{"compound": "colquiriite-type CaCrF6Li", "method": "r2SCAN+U", "electron effective mass for density of states calculations [m₀]": 20, "effective DOS N_c (T = 300 K) [cm^-3]": 2.2e+21, "E(next same-spin CB) − E(lowest CB) [eV]": 0.00, "energy of the opposite-spin conduction band minimum above the CBM [eV]": 0.81, "hole mass [m₀]": 34, "hole DOS effective mass [m₀]": 28}
{"compound": "Sr2BiInTe5", "space_group": "Cmc21", "method": "r2SCAN+rVV10", "electron effective mass for density of states calculations [m₀]": 0.24, "effective DOS N_c (T = 300 K) [cm^-3]": 2.9e+18, "energy difference between the first and second conduction bands [eV]": 0.45, "hole mass [m₀]": 0.49, "hole DOS effective mass [m₀]": 1.9, "effective density of states in the valence band at room temperature [cm^-3]": 6.5e+19}
{"compound": "CdNa2Te4U", "space_group": "P2/m", "method": "r2SCAN+rVV10", "electron effective mass for density of states calculations [m₀]": 6.8, "effective DOS N_c (T = 300 K) [cm^-3]": 4.4e+20, "E(next same-spin CB) − E(lowest CB) [eV]": 0.09, "hole mass [m₀]": 2.6, "hole DOS effective mass [m₀]": 4.1, "effective density of states in the valence band at room temperature [cm^-3]": 2.1e+20}
{"compound": "Cl6CsInSc", "space_group": "P312", "method": "r2SCAN+rVV10", "electron effective mass for density of states calculations [m₀]": 8.7, "effective DOS N_c (T = 300 K) [cm^-3]": 6.4e+20, "E(next same-spin CB) − E(lowest CB) [eV]": 1.12, "hole mass [m₀]": 12, "hole DOS effective mass [m₀]": 10, "effective density of states in the valence band at room temperature [cm^-3]": 8.2e+20}
{"compound": "Am(IO3)3", "space_group": "P21/c", "method": "DFT-r2SCAN", "electron effective mass for density of states calculations [m₀]": 12, "effective DOS N_c (T = 300 K) [cm^-3]": 9.9e+20, "E(next same-spin CB) − E(lowest CB) [eV]": 0.00, "energy of the opposite-spin conduction band minimum above the CBM [eV]": 1.54, "hole mass [m₀]": 47, "hole DOS effective mass [m₀]": 11}
{"compound": "K2O12SiTe3", "space_group": "R-3m", "method": "DFT-r2SCAN", "electron effective mass for density of states calculations [m₀]": 0.34, "effective DOS N_c (T = 300 K) [cm^-3]": 5e+18, "energy difference between the first and second conduction bands [eV]": 3.62, "hole mass [m₀]": 4.7, "hole DOS effective mass [m₀]": 9.0, "effective density of states in the valence band at room temperature [cm^-3]": 6.8e+20}
{"compound": "O9Sr4V2", "space_group": "P-3c1", "method": "DFT-r2SCAN", "electron effective mass for density of states calculations [m₀]": 19, "effective DOS N_c (T = 300 K) [cm^-3]": 2.1e+21, "energy difference between the first and second conduction bands [eV]": 0.00, "hole mass [m₀]": 26, "hole DOS effective mass [m₀]": 19, "effective density of states in the valence band at room temperature [cm^-3]": 2.1e+21}
{"compound": "Br8Na3NiTl3", "space_group": "R-3m", "method": "r2SCAN+U+rVV10", "electron effective mass for density of states calculations [m₀]": 4.5, "effective DOS N_c (T = 300 K) [cm^-3]": 2.4e+20, "E(next same-spin CB) − E(lowest CB) [eV]": 0.00, "hole mass [m₀]": 0.78, "hole DOS effective mass [m₀]": 1.1, "effective density of states in the valence band at room temperature [cm^-3]": 2.9e+19}
{"compound": "bismuth niobate", "space_group": "C2/c", "method": "DFT-r2SCAN", "electron effective mass for density of states calculations [m₀]": 1.3, "effective DOS N_c (T = 300 K) [cm^-3]": 3.6e+19, "energy difference between the first and second conduction bands [eV]": 0.45, "hole mass [m₀]": 2.8, "hole DOS effective mass [m₀]": 6.2, "effective density of states in the valence band at room temperature [cm^-3]": 3.9e+20}
{"compound": "Ba4CuO12Re2", "space_group": "C2/m", "method": "DFT-r2SCAN", "electron effective mass for density of states calculations [m₀]": 13, "effective DOS N_c (T = 300 K) [cm^-3]": 1.1e+21, "E(next same-spin CB) − E(lowest CB) [eV]": 0.42, "energy of the opposite-spin conduction band minimum above the CBM [eV]": 0.47, "hole mass [m₀]": 11, "hole DOS effective mass [m₀]": 9.7}
{"compound": "CuCrO2", "space_group": "R-3m", "method": "r2SCAN+U", "electron effective mass for density of states calculations [m₀]": 1.6, "effective DOS N_c (T = 300 K) [cm^-3]": 5.2e+19, "E(next same-spin CB) − E(lowest CB) [eV]": 0.55, "hole mass [m₀]": 3.3, "hole DOS effective mass [m₀]": 9.5, "effective density of states in the valence band at room temperature [cm^-3]": 7.4e+20}
{"compound": "AsHgO3", "space_group": "P-31m", "method": "DFT-r2SCAN", "electron effective mass for density of states calculations [m₀]": 0.23, "effective DOS N_c (T = 300 K) [cm^-3]": 2.8e+18, "energy difference between the first and second conduction bands [eV]": 3.65, "hole mass [m₀]": 0.80, "hole DOS effective mass [m₀]": 1.6, "effective density of states in the valence band at room temperature [cm^-3]": 5.2e+19}
{"compound": "MgMnO12V4", "space_group": "C2", "method": "r2SCAN+U", "electron effective mass for density of states calculations [m₀]": 7.5, "effective DOS N_c (T = 300 K) [cm^-3]": 5.1e+20, "E(next same-spin CB) − E(lowest CB) [eV]": 0.01, "energy of the opposite-spin conduction band minimum above the CBM [eV]": 0.05, "hole mass [m₀]": 17, "hole DOS effective mass [m₀]": 8.8}
{"compound": "C6H26As2Mn3N8S6", "space_group": "P-1", "method": "r2SCAN+rVV10", "electron effective mass for density of states calculations [m₀]": 2.1, "effective DOS N_c (T = 300 K) [cm^-3]": 7.5e+19, "E(next same-spin CB) − E(lowest CB) [eV]": 0.26, "energy of the opposite-spin conduction band minimum above the CBM [eV]": 0.02, "hole mass [m₀]": 3.3, "hole DOS effective mass [m₀]": 2.1}
{"compound": "As2Cs2O8Zr", "space_group": "P-3", "method": "DFT-r2SCAN", "electron effective mass for density of states calculations [m₀]": 0.75, "effective DOS N_c (T = 300 K) [cm^-3]": 1.6e+19, "energy difference between the first and second conduction bands [eV]": 0.43, "hole mass [m₀]": 23, "hole DOS effective mass [m₀]": 28, "effective density of states in the valence band at room temperature [cm^-3]": 3.7e+21}
{"compound": "Ca2LaO6Ru", "space_group": "Pc", "method": "DFT-r2SCAN", "electron effective mass for density of states calculations [m₀]": 10, "effective DOS N_c (T = 300 K) [cm^-3]": 7.9e+20, "E(next same-spin CB) − E(lowest CB) [eV]": 0.00, "hole mass [m₀]": 16, "hole DOS effective mass [m₀]": 13, "effective density of states in the valence band at room temperature [cm^-3]": 1.2e+21}
{"compound": "CuI4In", "space_group": "I-4", "method": "r2SCAN+rVV10", "electron effective mass for density of states calculations [m₀]": 0.45, "effective DOS N_c (T = 300 K) [cm^-3]": 7.6e+18, "energy difference between the first and second conduction bands [eV]": 1.83, "hole mass [m₀]": 1.9, "hole DOS effective mass [m₀]": 3.0, "effective density of states in the valence band at room temperature [cm^-3]": 1.3e+20}
{"compound": "MnO6Pr2Zn", "space_group": "C2/m", "method": "r2SCAN+U", "electron effective mass for density of states calculations [m₀]": 1.1, "effective DOS N_c (T = 300 K) [cm^-3]": 3e+19, "E(next same-spin CB) − E(lowest CB) [eV]": 0.61, "hole mass [m₀]": 1.2, "hole DOS effective mass [m₀]": 3.3, "effective density of states in the valence band at room temperature [cm^-3]": 1.5e+20}
{"compound": "O8Sr2Zr3", "space_group": "C2/m", "method": "DFT-r2SCAN", "electron effective mass for density of states calculations [m₀]": 1.5, "effective DOS N_c (T = 300 K) [cm^-3]": 4.7e+19, "energy difference between the first and second conduction bands [eV]": 0.25, "hole mass [m₀]": 2.9, "hole DOS effective mass [m₀]": 4.8, "effective density of states in the valence band at room temperature [cm^-3]": 2.7e+20}
{"compound": "Ca2FeN2", "space_group": "C2/m", "method": "DFT-r2SCAN", "electron effective mass for density of states calculations [m₀]": 2.7, "effective DOS N_c (T = 300 K) [cm^-3]": 1.1e+20, "E(next same-spin CB) − E(lowest CB) [eV]": 0.00, "hole mass [m₀]": 2.3, "hole DOS effective mass [m₀]": 3.1, "effective density of states in the valence band at room temperature [cm^-3]": 1.3e+20}
{"compound": "NH4Sm(C2O4)(SO4)·H2O", "space_group": "P2_1/c", "method": "r2SCAN+rVV10", "electron effective mass for density of states calculations [m₀]": 4.2, "effective DOS N_c (T = 300 K) [cm^-3]": 2.2e+20, "energy difference between the first and second conduction bands [eV]": 0.00, "hole mass [m₀]": 19, "hole DOS effective mass [m₀]": 16, "effective density of states in the valence band at room temperature [cm^-3]": 1.7e+21}
{"compound": "AgLiSb2Se4", "space_group": "P2/m", "method": "DFT-r2SCAN", "electron effective mass for density of states calculations [m₀]": 0.19, "effective DOS N_c (T = 300 K) [cm^-3]": 2.1e+18, "energy difference between the first and second conduction bands [eV]": 0.59, "hole mass [m₀]": 0.28, "hole DOS effective mass [m₀]": 0.49, "effective density of states in the valence band at room temperature [cm^-3]": 8.6e+18}
{"compound": "Br2FrTl", "space_group": "R-3m", "method": "r2SCAN+rVV10", "electron effective mass for density of states calculations [m₀]": 0.43, "effective DOS N_c (T = 300 K) [cm^-3]": 7.1e+18, "energy difference between the first and second conduction bands [eV]": 1.79, "hole mass [m₀]": 1.8, "hole DOS effective mass [m₀]": 6.0, "effective density of states in the valence band at room temperature [cm^-3]": 3.7e+20}
{"compound": "CaBi2O6", "space_group": "P-31m", "method": "DFT-r2SCAN", "electron effective mass for density of states calculations [m₀]": 0.38, "effective DOS N_c (T = 300 K) [cm^-3]": 6e+18, "energy difference between the first and second conduction bands [eV]": 2.21, "hole mass [m₀]": 5.0, "hole DOS effective mass [m₀]": 9.3, "effective density of states in the valence band at room temperature [cm^-3]": 7.1e+20}